Crystal	System	Functional	¹³C Fermi contact term a [MHz]	Dipolar ¹³C hyperfine coupling constant T (A∥ = a<sub>iso</sub> + 2T) [MHz]	N↑ − N↓ in the atom's Voronoi cell [electrons]
4H-SiC	chlorine incorporated on the carbon sublattice, 4H polytype, charge +2, spin 1/2, on the hexagonal site of C, about Cs symmetry, nucleus: C with 4 Si at 1.88 to 1.89 Å, 4.38 Å from the atom with the most spin, mean of 3 alike	DD-PBE0 on HSE06 geometries	23.1	1.20	0.014